First-principles data

Pt2Si3 (P63/mmc, #194), Cd replacing Pt (Cd_Pt), 1 of 12 replaced by HSE06 → mean density of states in a window of roughly ±0.4 eV centred on E_F 0.221 states/eV per atom
Si5CGe4 (I-4) by RS-DDH → computed largest gap near E_F 0.999 eV, computed gap between the highest occupied and lowest unoccupied levels 0.999 eV
Rb2SeBr4 (I4/mmm, #139), I replacing Br (I_Br), 1 of 16 replaced by r2SCAN+D3(BJ)-ATM → computed largest gap near E_F 1.955 eV, computed gap between the highest occupied and lowest unoccupied levels 1.955 eV
manganese aluminum (P4/mmm, #123), (101) slab, 10.7 Å thick film by PBEsol → computed band gap 0.00 eV
Sr2CaCu2 (P4/mbm) by rev-vdW-DF2 → mean density of states in a window of roughly ±0.4 eV centred on E_F 0.631 states/eV per atom
SrNi2Si2N (I4/mmm), La substituting for Sr, 1 in 5 by optB86b-vdW → mean density of states in a window of roughly ±0.4 eV centred on E_F 0.368 states/eV per atom
Ba2V3O9 (P21, #4), K replacing Ba (K_Ba) (10-fold site), 1 of 4 replaced by r2SCAN → total magnetization of the cell 1 Bohr magnetons, maximum spin magnetic moment on a single atom 0.620 Bohr magnetons
Al3In2GaSe6 (Cm) by SCAN0 → computed band gap 2.87 eV
Cu3AsS4 (P-43m), Cd substituting for Cu, 1 in 12 by r2SCAN → mean density of states in a window of roughly ±0.4 eV centred on E_F 0.295 states/eV per atom
Sr2LaTaO6 (P21/c, #14), Sc replacing La (Sc_La), 1 of 4 replaced by PBEsol → substitution energy E_sub -0.66 eV
Sc5Fe (C2/m, #12), (100) slab, 5.1 Å thick film by PBEsol → work function 3.40 eV
NiCuAl (Cmcm, #63), (001) slab, 3.8 Å thick film by PET-OMat-S (machine-learned potential) → specific surface energy 1.79 J/m^2